Computed values

With r²SCAN with HSE06 band edges, we obtain for substitutional Pt on the W site in tungstic oxide (WO3) in P21/c, no. 14 (in the growth that favours it most, with chemical potentials relative to the elements of 0 eV for Pt and -5.96 eV for W) (remark: not checked against measurements) a defect formation energy with EF halfway between the VBM and CBM of 3.61 eV.

With r²SCAN+rVV10, we obtain for the band of the Si-H stretch of SiH bonded to two Ge and Si (one mode per cell) at the reacting site after the step GeH4(g) → GeH3* + H* (at the two atoms of one dimer (bare Si and bare Si)) on adsorbate-free Si0.5Ge0.5(001)-2×1 (2.5 nm² cell) (remark: not checked against measurements; the product may have lower forms) an integrated IR absorption intensity per cell, polarised along the surface normal of 15 km/mol.

With PBEsol on r²SCAN+rVV10 geometries, we obtain for a coherent, periodic (111) multilayer of perovskite-phase SrZrO3 and BaZrO3 (1 and 1 cation planes in turn, stress-free, space group Pmn21, pseudocubic axes a ≤ b ≤ c) (remark: not checked against measurements) a mean Born dynamical charge of zirconium in the a direction of 6.03 e, a site-averaged b-axis Born effective charge of zirconium of 6.00 e, a mean Born effective charge Z*cc of Zr of 6.00 e, a mean Born dynamical charge of oxygen in the a direction of -2.86 e, a site-averaged b-axis Born effective charge of oxygen of -2.88 e and a mean Born effective charge Z*cc of O of -2.88 e.

With r²SCAN+rVV10, we obtain for the reaction Te-O + HF → Te-F + H-O of one molecule with one Te-O bond in a-TeO2 (at one 2.13 Å bond picked as typical, with the attacked Te bonded to 4 O, and the leaving O to 2 Te at an angle of 132° to the bond) (remark: this method missed its lab check on reaction energies; a learned potential made the glass; other bonds change too; the molecule splits at another bond first; the attacked bond doesn't fully break) an energy of reaction from the separated gas molecule and glass, negative when energetically favored of -0.18 eV.

Calculations on Al,Cl-codoped polar orthorhombic Hf0.5Zr0.5O2 (Pca2₁) with Al on 6.25% of cation sites and Cl on 3.12% of anion sites (stress-free, one quasi-random Hf15Zr15Al2O62Cl2 cell, uniform polarization reversal with oxygen crossing the cation planes, through Pbcm) with r2SCAN meta-GGA (remark: the same calculation in r2SCAN+rVV10 missed its lab check; real films switch at far lower fields) yield a homogeneous-switching coercive field from the path's steepest slope, forward of 18.9 MV/cm and a backward intrinsic coercive field (maximum-slope estimate from the switching path) of 18.6 MV/cm.

Calculations on an In atom (bonded to 5 O; 3.36 Å from the defect) at an O vacancy (charge +2; the missing O was bonded to 2 In and 1 Ga; nearest metals Ga at 1.8 Å, In at 2.0 Å, In at 2.5 Å, In at 3.4 Å and Zn at 3.5 Å) in amorphous In-Ga-Zn oxide (In:Ga:Zn = 3:1:1) with HSE06 on r²SCAN geometries (remark: such values missed their lab check, which had only other elements; a learned potential made the glass; includes a lasting rearrangement of the glass) yield a nuclear quadrupole interaction constant C_Q(¹¹⁵In) of -147 MHz.

Calculations on a Sn–Ga defect pair (Sn_Si–Ga_Si) in quartz (silicon dioxide) in P3221, no. 154 (charge 0, spin 1/2, about C1 symmetry, nucleus: Ga with 4 O at 1.75 to 1.98 Å, part of the defect, 1.98 Å from the atom with the most spin) with DD-PBE0 on HSE06 geometries (remark: the isotropic part lacks core polarization) yield an A_iso(⁶⁹Ga) of -40.5 MHz and a dipolar hyperfine coupling T(⁶⁹Ga) (A∥ = A_iso + 2T) of -1.20 MHz.

Calculations on an O atom (bonded to 2 Ga and 1 Zn; 2.58 Å from the defect) at an O vacancy (charge +2; the missing O was bonded to 2 Ga and 1 Zn; nearest metals Ga at 1.8 Å, Zn at 2.4 Å, Ga at 2.5 Å, Ga at 3.2 Å and Ga at 3.5 Å) in amorphous Ga-Zn oxide (Ga:Zn = 5:1) with LAK on r²SCAN geometries (remark: such values missed their lab check; a learned potential made the glass) yield an oxygen-17 quadrupolar coupling C_Q of 4.23 MHz.

Calculations on V_N near the interface of SiO2 and Si3N4, with SiO2 on top (1.1 Å into the amorphous SiO2 from interface 1, at a site bonded to 3 Si) with HSE06 hybrid DFT (remark: one site in one model; the defect moves or rebonds away from this site; its rebonding leaves an atom further out short of a bond; not converged with the cell's size; this method missed its lab check) yield a mass-weighted displacement ΔQ between charge states 0 and -1 of 2.3 amu^½ Å.

With harmonic transition-state theory on optB88-vdW//rev-vdW-DF2, we obtain for the reaction chd* → cyclo[CH2CHCHCHCHCH]* + H* on Ru(0001) precovered with 1.9 (MeCp) per nm² (1.59 nm² cell, chd: 1,3-cyclohexadiene) (remark: the same calculation in rev-vdW-DF2 missed its lab check on clean surfaces' barriers; may be too fast, as any rise to the separated fragments isn't counted) a lg(k_fwd/s⁻¹) at 200 °C of 11.0, a lg(k_fwd/s⁻¹) at 300 °C of 11.3 and a lg(k_fwd/s⁻¹) at 400 °C of 11.6.

Calculations on a Zn atom (bonded to 4 O; to 3 O without the defect; 2.91 Å from the defect) at an O vacancy holding two H (charge 0; as two H on metals; the missing O was bonded to 2 Ga and 1 Zn; nearest metals Ga at 2.0 Å, Zn at 2.0 Å, Ga at 2.3 Å, Ga at 3.2 Å and Ga at 3.2 Å) in amorphous Ga-Zn oxide (Ga:Zn = 2:1) with HSE06 on r²SCAN geometries (remark: such values missed their lab check; a learned potential made the glass) yield a ⁶⁷Zn quadrupole coupling C_Q (eQV_zz/h) of -9.3 MHz.

Calculations on gaseous MoEtCl4 (name: tetrachloro(ethyl)molybdenum) with binary-encounter-Bethe (BEB) theory on G0W0 levels//ωB97X-D3(BJ) (remark: not checked against measurements) yield an electron-impact TICS at 70 eV of 25.0 Å², an electron-impact TICS at 100 eV of 24.0 Å², an electron-impact TICS at 200 eV of 18.6 Å², an electron-impact TICS at 500 eV of 10.7 Å² and an electron-impact TICS at 1000 eV of 6.44 Å².

Calculations on an O atom (bonded to 1 In and 3 Zn; 3.89 Å from the defect) at interstitial H (charge +1; as a hydroxyl; nearest metals Zn at 2.2 Å, Zn at 2.3 Å, Zn at 2.5 Å, Zn at 2.7 Å and Zn at 2.7 Å) in a-InZnO (In:Zn = 1:3) with r2SCAN meta-GGA (remark: not checked against measurements; a learned potential made the glass; without the cell's charged background, about 0.2 eV higher per unit of positive charge; with the core hole its sign may differ) yield an initial-state O 1s core-level shift (CLS) from the mean O binding energy in the defect-free film of -0.08 eV and an initial-state O 1s core-level binding energy shift relative to the same atom in the defect-free structure of -0.29 eV.

With rev-vdW-DF2, we obtain for an ordered monolayer of the carboxylic acid C12H22O2 (R-COOH → RCOO* + ½ H2, R = undec-10-enyl) on Co(0001) (clean surface) (3.81 molecules per nm², 1 per cell) (remark: not checked against measurements; uncertain by about 0.2 μB) a change in slab spin moment due to the molecular overlayer (ferromagnetic state) of -0.1 μB per molecule.

With r²SCAN+rVV10, we obtain for a lone Na ad-atom on Rh(100) (remark: this method missed its lab check on barriers; the program warned about an electronic state) an activation energy for adatom hopping along the easiest direction of 0.113 eV.

Calculations on Co replacing Ru at the coincidence heterointerface of RuAl(110) and the N-terminated (111) face of TiN (one solute atom per 1.64 nm², matched at 13:21 surface cells, rotated by 11.3°, TiN strained by 1.7% and -1.2%) with GGA-PBEsol (remark: not checked against measurements; an idealized interface, with no sites tried inside the TiN) yield an E_seg,min (from a substitutional site in bulk RuAl, negative if bound) of -0.48 eV.

With r²SCAN+rVV10, we obtain for an anatase-type TiO2–ZrO2 superlattice with (001) stacking (2 and 1 cation planes in turn, stress-free, space group C2/c) (remark: not checked against measurements) an average Ti bond length of 1.951 angstrom, a minimum first-shell bond length R_min of Ti of 1.846 angstrom, an effective number of neighbours coordinating titanium of 5.7, a maximum Ti displacement from the ideal position of 0.17 angstrom, an average Zr bond length of 2.060 angstrom and a minimum first-shell bond length R_min of Zr of 2.021 angstrom.

With LAK ΔSCF on r²SCAN geometries, we obtain for an O atom (neighbours Zn at 1.98 Å (which has 5 O), In at 2.06 Å (5 O), In at 2.18 Å (5 O); 3.78 Å from the defect) at an O vacancy with one H 4.4 Å away (charge -1; as H on metal; the missing O was bonded to 3 In; the metals nearest to the vacant site are In at 1.5 Å, In at 2.2 Å, Ga at 2.5 Å, In at 2.7 Å and In at 3.5 Å) in amorphous indium gallium zinc oxide with an atomic ratio of In:Ga:Zn = 3:1:2 (remark: not checked against measurements; a learned potential made the glass; it may ionize in a larger cell; metals trap two of the electrons, and in HSE06 such forms are almost never as stable as charge +1; includes a lasting rearrangement of the glass; without the cell's charged background, about 0.2 eV higher per unit of positive charge) an EB(O 1s) − ⟨EB(O 1s, defect-free film)⟩ of -0.92 eV.

With RPBE//rev-vdW-DF2, we obtain for CH3 adsorbed on Al-terminated RuAl(100) precovered with 1.9 chd per nm² (1.61 nm² cell, chd: 1,3-cyclohexadiene) (remark: the same calculation in rev-vdW-DF2 missed its lab check on clean surfaces) an adsorption energy E_ads (negative = bound) of -1.97 eV.

Calculations on a single Sb adatom on the bare W termination of WC(0001) with rev-vdW-DF2 (remark: the same calculation in r2SCAN+rVV10 missed its lab check on barriers) yield an activation energy for adatom hopping along the easiest direction of 0.454 eV.

With ωB97X-D3(BJ), we obtain for the gas-phase protolysis Mo(CH2CHCH2)Cp(CO)2 + (CH3)2NNH2 → Mo(CH3N(CH3)NH)Cp(CO)2 + CH3CHCH2 a newly formed Mo–N bond distance in product 1 of 2.10 angstrom, a Mayer bond order of the new Mo-N bond in the first product of 1.28, a Hirshfeld atomic charge of molybdenum in product 1 of 0.38 e, a r_H–C (new bond in product 2) of 1.10 angstrom and a Mayer bond order of the new H-C bond in the second product of 0.96.

With r²SCAN+rVV10//rev-vdW-DF2, we obtain for the reaction (Cp)* → CHCHCHCHCH* on Si-terminated Mo5Si3(110) (remark: not checked against measurements) a reaction energy for separately adsorbed reactants and products of -0.34 eV.

Calculations on the reaction O-H* + Mn(EtCp)2 → O-Mn(EtCp)* + EtCpH (first ligand exchange) on monoclinic HfO2(-111) ALD starting surface with 2.3 terminal hydroxyls and 2.3 bridging hydroxyls (OH) per nm² (1.31 nm² cell) with r²SCAN+rVV10 (remark: crowded by its periodic images; the gas's spin state is unsure) yield a zero-point energy correction to the transition-state energy relative to the separated reactants of -0.13 eV.

With G0W0@r²SCAN + r²SCAN relaxation energies, we obtain for Ni at an interstitial site in hexagonal germanium oxide (remark: a lower state may be missing; less sure for a partly filled d or f shell; the host's gap may be too narrow; a doubtful quasiparticle; not converged with the cell's size; not checked against measurements) a transition level ε(+1/0) measured from the VBM of 5.96 eV.